Simulation summary

Q: What does r²SCAN+rVV10 give for CsTe$_2$F$_9$ [P-1]?
A: The average Bader charge of Cs is 0.96 e, the average Bader charge of Te is 2.79 e and the average Bader charge of F is -0.73 e.

Task: estimate the r²SCAN result for RuNb$_3$S$_6$ [P6$_3$22].
Answer: enthalpy of formation -1.19 eV atom⁻¹

Q: What does r²SCAN give for NbPd$_{12}$Zn$_3$ [P4/mmm]?
A: The real part of the dielectric constant at a wavelength of 633 nm is -9.8 and the imaginary dielectric function ε$_2$(633 nm) is 29.

Q: What does r²SCAN+rVV10 give for Rb$_2$MnTiS$_4$ [Fddd]?
A: The ⟨V$_{Bader}$⟩(Rb) is 29.5 Å³, the ⟨V$_{Bader}$⟩(Mn) is 13.4 Å³, the ⟨V$_{Bader}$⟩(Ti) is 10.1 Å³ and the ⟨V$_{Bader}$⟩(S) is 35.9 Å³.

Q: What does r²SCAN give for Rh$_2$Ga$_2$Ge [P-3m1]?
A: The real part of the dielectric constant at a wavelength of 633 nm is 6.4 and the imaginary dielectric function ε$_2$(633 nm) is 19.

Q: What does r²SCAN give for NbSn$_5$ [Pmma]?
A: The unscreened Drude plasma energy is 3.07 eV, the smallest principal Drude plasma energy ħω_p is 2.88 eV, the lowest plasmon frequency is 14.78 eV, the plasmonic figure of merit −ε′/ε″ at 633 nm is 0.05, the solar absorptance α$_s$ (opaque) is 35 % and the luminous transmittance T$_{lum}$ for a 10 nm thin film is 10 %.

Task: estimate the r²SCAN+rVV10 result for C$_{12}$H$_{15}$NO$_5$S [P2$_1$].
Answer: mean atomic volume 9.1 Å3/atom

Q: What does r²SCAN+rVV10 give for CsAgCdCl$_4$ [P2$_1$/m]?
A: The average Bader charge of Cs is 0.88 e, the average Bader charge of Ag is 0.59 e, the average Bader charge of Cd is 1.14 e and the average Bader charge of Cl is -0.65 e.

Task: estimate the r²SCAN+rVV10 result for C5H9CdClN2S3 [P-1].
Answer: conduction-band effective mass 4.30 m0

Task: estimate the r²SCAN+U result for FrNiP$_3$O$_9$ [R32].
Answer: electron effective mass in the ab plane 30 m0 and electron effective mass along c 24 m0

Q: What does r²SCAN give for La$_2$NHTe [I-4m2]?
A: The average Bader charge of La is 1.81 e, the average Bader charge of N is -1.68 e, the average Bader charge of H is -0.64 e and the average Bader charge of Te is -1.29 e.

Task: estimate the r²SCAN+rVV10 result for RbCuWS$_4$ [P2$_1$/m].
Answer: m$_e$* (20° from [100]) 1.2 m0, electron effective mass at 4° from [101] 1.5 m0 and m$_e$*[010] 4.8 m0

Task: estimate the r²SCAN+rVV10 result for CaMg$_2$I$_6$ [C2/m].
Answer: DOS effective mass m*$_{DOS}$ (holes) 1.6 m0, N$_v$ at 300 K 5.3e+19 cm^-3 and energy separation between the two highest valence bands 0.01 eV

Q: What does r²SCAN give for Ti$_2$TaRh$_3$ [P2/m]?
A: The bare plasma frequency ω$_{pl}$ is 3.81 eV, the rms electron group velocity at E$_F$ is 3.13 ×10⁵ m/s, the product of resistivity and mean free path is 11.9 ×10⁻¹⁶ Ω m², the minimum unscreened plasma frequency is 3.19 eV, the plasma frequency along the direction where it is highest is 4.43 eV and the resistivity scaling figure of merit ρλ for the best axis is 9.19 ×10⁻¹⁶ Ω m².

Q: What does r²SCAN+U give for Sr$_6$Cr$_2$RuO$_{12}$ [P-1]?
A: The stiffness coefficient c$_{45}$ is -0.3 GPa, the stiffness coefficient c$_{46}$ is 0.8 GPa and the stiffness coefficient c$_{56}$ is -8.6 GPa.

Q: What does r²SCAN shifted to the HSE06 gap give for Ba2AlTaO6 [R-3m]?
A: The direct-transition absorption onset at α = 1 × 10⁴ cm⁻¹ is 5.44 eV, the calculated absorption edge offset above E$_g$ is 0.56 eV, the direct-transition absorption onset at α = 10 × 10⁴ cm⁻¹ is 5.87 eV, the α at 589 nm (direct transitions only) is 0.00 per μm and the ideal solar conversion efficiency of a 0.5 micron thick PV cell without phonon-assisted absorption is 0.0 %.